Simulation summary

Q: What does DFT-HSE06 give for Ag2HfWO6 (Fm-3m, cubic)?
A: The ΔHf is -1.96 eV/atom.

Q: What does DFT (LDA) give for CdSc2HfO6 (P-6m2, hexagonal)?
A: The ΔHf is -3.03 eV/atom.

Q: What does GAM give for W2Fe3P (P63/mmc, hexagonal) (remark: doubtful: it includes the strain energy of another functional's geometry)?
A: The ΔHf is -0.17 eV/atom.

Q: What does DFT-r2SCAN give for Pb2ZnWO6 (Fm-3m, cubic)?
A: The ΔHf is -1.79 eV/atom.

Q: What does DFT-HSE06 give for SrV2O5 (Pmmn, orthorhombic)?
A: The ΔHf is -2.88 eV/atom.

Q: What does DFT-HSE06 give for Ta2Ge (I4/mmm, tetragonal)?
A: The ΔHf is -0.25 eV/atom.

Task: estimate the DFT (LDA) result for MoTaS4 (Pmmn, orthorhombic) (remark: doubtful: it includes the strain energy of another functional's geometry).
Answer: ΔHf -1.14 eV/atom

Task: estimate the DFT-r2SCAN result for Zr4PSe5 (C2/m).
Answer: ΔHf -1.59 eV/atom

Q: What does TPSS give for LaYNi4Ga2 (P-6m2, hexagonal) (remark: doubtful: it includes the strain energy of another functional's geometry)?
A: The ΔHf is -0.51 eV/atom.

Task: estimate the DFT-HSE06 result for Cs2GeCl2At2 (I4/mmm).
Answer: ΔHf -1.42 eV/atom

Task: estimate the MACE-MPA-0+D3(BJ) (machine-learned potential) result for AlGa3Te3Se (Cm, monoclinic).
Answer: ΔHf -0.41 eV/atom

Task: estimate the DFT-PBEsol result for BaAuCdGe2 (I-4m2, tetragonal).
Answer: ΔHf -0.47 eV/atom

Q: What does DFT-HSE06 give for CaSnSeO6 (P312)?
A: The ΔHf is -1.59 eV/atom.

Task: estimate the DFT-PBEsol result for Cs2Rb2KCuAs2 (R-3m, rhombohedral).
Answer: ΔHf -0.28 eV/atom

Q: What does BEEF-vdW give for NbNiSi (Imm2, orthorhombic)?
A: The ΔHf is -0.64 eV/atom.

Task: estimate the SCAN result for CrTi2SiC4 (P3m1, trigonal) (remark: doubtful: it includes the strain energy of another functional's geometry).
Answer: ΔHf -0.12 eV/atom

Task: estimate the DFT-r2SCAN result for Al3P2As (Immm, orthorhombic).
Answer: ΔHf -0.34 eV/atom

Q: What does DFT-HSE06 give for BaCaMn8As4 (P2/m, monoclinic) (remark: doubtful: it includes the strain energy of another functional's geometry)?
A: The ΔHf is -0.41 eV/atom.

Task: estimate the DFT-r2SCAN result for Ti5ZnSi2 (I4/mmm, tetragonal).
Answer: ΔHf -0.33 eV/atom

Task: estimate the DFT-r2SCAN result for SrHOF (P63mc, hexagonal).
Answer: ΔHf -2.78 eV/atom

Task: estimate the DFT-PBEsol result for ScHfAs (P4/nmm, tetragonal).
Answer: ΔHf -0.92 eV/atom

Q: What does DFT (LDA) give for Hf2NbTe6 (C2/m, monoclinic) (remark: doubtful: it includes the strain energy of another functional's geometry)?
A: The ΔHf is -0.64 eV/atom.

Task: estimate the DFT (LDA) result for ScCu4Cd (F-43m, cubic).
Answer: ΔHf -0.27 eV/atom

Task: estimate the WC result for Ca2IrInO6 (C2/m, monoclinic) (remark: doubtful: it includes the strain energy of another functional's geometry).
Answer: ΔHf -1.90 eV/atom

Task: estimate the TPSS result for Cu2ZnPbS4 (Ama2, orthorhombic) (remark: doubtful: it includes the strain energy of another functional's geometry).
Answer: ΔHf -0.25 eV/atom

Q: What does rev-vdW-DF2 give for Zr4SnS10 (C2/m, monoclinic)?
A: The ΔHf is -1.45 eV/atom.

Q: What does DFT (LDA) give for MoSeTe (P-1, triclinic) (remark: doubtful: it includes the strain energy of another functional's geometry)?
A: The ΔHf is -0.46 eV/atom.

Task: estimate the rev-vdW-DF2 result for In4N2PSb (R3m, rhombohedral).
Answer: ΔHf 0.15 eV/atom

Task: estimate the DFT-PBEsol result for NiAgB2Cl8 (P-3m1, trigonal).
Answer: ΔHf -0.60 eV/atom

Q: What does DFT-r2SCAN give for Al4B2As5Sb (P3m1, trigonal)?
A: The ΔHf is -0.15 eV/atom.

Q: What does DFT-HSE06 give for In2SnGeTe4 (P2/m, monoclinic) (remark: doubtful: it includes the strain energy of another functional's geometry)?
A: The ΔHf is -0.23 eV/atom.

Task: estimate the r2SCAN+rVV10 result for MgBi2Te4 (R-3m, rhombohedral).
Answer: ΔHf -0.47 eV/atom